crystal, symmetry, case, functional, remark, result
Cs2TiWBr6, P-3m1, -, r2SCAN, doubtful, average DOS within approximately ±0.2 eV of the Fermi level 0.292 states/eV per atom
Au6SnSb, Pmm2, on the lattice of Cu6SnSb, PBE, -, average DOS within approximately ±0.2 eV of the Fermi level 0.223 states/eV per atom
Ta₃Ge₄Si₂, "C222, orthorhombic", "uniaxial [001] strain of +2%, laterally clamped", r2SCAN, -, average DOS within approximately ±0.2 eV of the Fermi level 0.372 states/eV per atom; tension-positive uniaxial stress 8.280 GPa
CoZrP₂, "P4/nmm, tetragonal", +2% uniaxial strain parallel to [001], revPBE, -, average DOS within approximately ±0.2 eV of the Fermi level 0.603 states/eV per atom
LaAl₂Pb₂, "P3̄m1, trigonal", -, TPSS, doubtful, average DOS within approximately ±0.2 eV of the Fermi level 0.514 states/eV per atom
ordered Ti₀.₅Zr₀.₅N, "P4/mmm, tetragonal", under 8 GPa pressure, PBEsol, -, average DOS within approximately ±0.2 eV of the Fermi level 0.386 states/eV per atom; average Fermi velocity 7.789 10⁵ m/s
Pb2TiTaO6, I4/m, -, revPBE, -, average DOS within approximately ±0.2 eV of the Fermi level 0.296 states/eV per atom
PtPd2NiGe4, Pm, -1.5% uniaxial strain along [100], PBE, -, average DOS within approximately ±0.2 eV of the Fermi level 0.334 states/eV per atom; ΔE vs. the undeformed cell 1.354 meV per atom; tension-positive uniaxial stress -1.877 GPa